RbWO3 (space group Pm-3m) was studied in PET-OMat-S (machine-learned potential), where its atomic volume equals 13.4 A^3/atom.